Q: What does phonons alone in PBEsol, at 300 K give for In5CoLa (space group No. 123)?
A: The mean free path of electrons at 300 K is 13.2 nm.

Q: What does DFT (r2SCAN) give for AgLi6Si2 (space group No. 164)?
A: The density is 2.56 g/cm³, the cohesive energy is 2.57 eV/atom and the states at Fermi level is 0.244 per eV per atom.